Simulation summary

Calculations on L21 AlHfNi2 with HSE06 yield a cell volume per atom of 13.9 Å^3/atom.

With LDA, we obtain for FeB-type hafnium monosilicide a formation energy from the elements of -0.91 eV/atom. Experimentally, it has a formation enthalpy of -34 kcal/mol (298 K, listed as formation energy).